DFT results

Task: estimate the LDA result for CSi₃ in Imm2.
Answer: DOS near EF (about ±0.2 eV) 0.150 states/eV per atom

Task: estimate the PBEsol result for Cu₂GeS₂Se in Imm2 (under biaxial strain of +1% in the (001) plane).
Answer: lowest zone-centre optic mode frequency (negative when imaginary) 67.15 1/cm

Task: estimate the r2SCAN result for delafossite CoO₂Pd in R3̄m (under biaxial strain of -0.8% in the (101̄0) plane).
Answer: DOS near EF (about ±0.2 eV) 0.117 states/eV per atom, E_strain 2.007 meV/atom and average in-plane stress (tensile positive) -4.052 GPa

Q: What does PBEsol give for NiPd₂Ti in P4/mmm (under 9 GPa pressure) (remark: without LO-TO splitting)?
A: The highest Γ-point phonon frequency is 257 1/cm.

Task: estimate the SCAN+rVV10 result for GaAl2BP4 in R3m.
Answer: ΔEf -0.41 eV per atom

Q: What does vdW-DF-cx give for Ca2MgTe3 in Cc?
A: The electron band mass is 0.28 m_e.

Task: estimate the PBEsol result for ordered In₀.₅Ga₀.₅P in R3m.
Answer: average volume per atom 22.7 A^3/atom

Task: estimate the LDA result for BiSSbTe₂ in P2/m (remark: doubtful: it includes the strain energy of another functional's geometry).
Answer: ΔEf -0.24 eV per atom

Task: estimate the AM05 result for CaCoIrSi₂ in I4̄m2.
Answer: ΔEf -0.80 eV per atom

Task: estimate the PBEsol result for Al2GaAs3 in R3.
Answer: shear sound speed (polycrystalline) 3.051 km s⁻¹ and elastic Debye temperature θD 356.5 K

Task: estimate the vdW-DF-C09 result for diindium sulfide in Cmcm.
Answer: DOS near EF (about ±0.2 eV) 0.231 states/eV per atom

Task: estimate the WC result for GeIn₂O₆Si in P31m.
Answer: ΔEf -1.71 eV per atom

Task: estimate the PBEsol result for CdS₄Sr₃ in Pm3̄m.
Answer: calculated energy band gap 0.00 eV

Task: estimate the optB88-vdW result for GeV in P2₁3.
Answer: calculated energy band gap 0.00 eV

Task: estimate the LDA result for AuZn₅ in P6̄2m (under 5 GPa pressure).
Answer: DOS near EF (about ±0.2 eV) 0.157 states/eV per atom

Task: estimate the PBEsol result for AgSrZn in P4/nmm.
Answer: ΔEf -0.21 eV per atom

Task: estimate the r2SCAN result for InY₂Zn in P4/mmm (under uniaxial strain of +1.2% in the [001] direction).
Answer: lowest zone-centre optic mode frequency (negative when imaginary) 101.5 1/cm

Task: estimate the PBEsol result for CaZrO3 in Cmcm.
Answer: electron band mass 0.77 m_e

Task: estimate the PBEsol result for Co₂Pt in P3̄m1.
Answer: magnetic moment per atom 1.25 μ_B/atom

Q: What does LDA give for AlCuIn₄Te₈ in P4̄2m (remark: doubtful: the gap is so narrow that the bands may be inverted)?
A: The electron band mass is 0.27 m_e.

Task: estimate the r2SCAN+D3(BJ)-ATM result for ordered MgS₀.₈Te₀.₂ in I4̄m2 (under biaxial strain of -1% in the (001) plane).
Answer: static εr 6.5

Q: What does PBEsol give for BiO₆ScSr₂ in R3̄?
A: The hole effective mass mh* harmonically averaged over directions is 3.632 m_e.

Task: estimate the r2SCAN result for Mg2Zn2Se3Te in Cm.
Answer: calculated energy band gap 0.88 eV

Task: estimate the PBEsol+D3(BJ) result for Hg4Te3Se in P-43m.
Answer: formation energy referenced to the F4̄3m phases of HgTe and HgSe 7.687 meV/atom

Task: estimate the PBEsol result for zinc orthosilicate-V.
Answer: calculated energy band gap 2.25 eV
Measurements on Zn2SiO4 (willemite, R-3) find a band gap of 5.4 eV.

Q: What does HSE06 give for AsZr₂ in P6̄2m?
A: The calculated energy band gap is 0.00 eV.

Q: What does r2SCAN give for Cd₅MgS₆ in R3?
A: The lowest zone-centre optic mode frequency (negative when imaginary) is 44.99 1/cm, the one-third of the trace of the high-frequency dielectric tensor is 5.056 and the zero-frequency electronic refractive index (directional average) is 2.248.

Task: estimate the HSE06 result for CsS₂SnTe in P1.
Answer: calculated energy band gap 2.15 eV

Q: What does r2SCAN+D4 give for copper(I) tetracyanoborate in P4̄3m (under uniaxial strain of -3% in the [001] direction)?
A: The static εr is 3.3.

Q: What does MACE-MPA-0 (machine-learned potential) give for LaAlOTe2 in Pca21?
A: The ΔEf is -1.73 eV per atom.

Task: estimate the MACE-MPA-0 (machine-learned potential) result for Ag₂S₄TiZn in I4̄.
Answer: ΔEf -0.69 eV per atom

Q: What does r2SCAN give for LuO₅SSbZn₂ in P1?
A: The hole effective mass mh* harmonically averaged over directions is 1.161 m_e.